Computed values

1. monoclinic ScSbS3 in No. 11, two-dimensional structure, 2-layer-thick film: EV93 orientationally averaged effective hole mass (harmonic average) 0.714 m0
2. CuCd2AlS4 in I-4: TASK orientationally averaged effective hole mass (harmonic average) 1.002 m0
3. NaMg2InSe4 in I-42m: BEEF-vdW orientationally averaged effective hole mass (harmonic average) 0.615 m0
4. rhombohedral ordered Rb0.8K0.2H in No. 166: DFT-LDA (remark: doubtful) orientationally averaged effective hole mass (harmonic average) 0.846 m0